First-principles data

- TiHg [P4/mmm]: r²SCAN density ρ 11.09 g cm⁻³, decomposition energy ΔE_d (compound minus competing phases) -31 meV per atom, E_coh 2.70 eV/atom, total density of states (TDOS) at E_F 0.67 per eV per atom
- PdRb2Te2 [Immm]: HSE theoretical minimum direct band gap 2.02 eV
- As2Mn2NiO2Sr2 [I4/mmm]: r²SCAN volume per atom 17.2 Å^3/atom
- CuSi(OH)6 [P1]: r2SCAN+rVV10 density ρ 3.33 g cm⁻³, decomposition energy ΔE_d (compound minus competing phases) 57 meV per atom, E_coh 4.26 eV/atom
- NiPdCl6 [R-3]: r2SCAN+rVV10 modulus of elasticity in shear 29 GPa, elastic modulus 73 GPa
- Cl2Hg9O8 [P-1]: r2SCAN+rVV10 ΔE_f -0.49 eV/atom
- AgF7HgNa2 [Imma]: r²SCAN density ρ 5.09 g cm⁻³, decomposition energy ΔE_d (compound minus competing phases) 39 meV per atom, E_coh 3.03 eV/atom
- Hf3K4S10Sn2 [P-1]: r2SCAN+rVV10 density ρ 4.33 g cm⁻³, decomposition energy ΔE_d (compound minus competing phases) 7 meV per atom, E_coh 4.73 eV/atom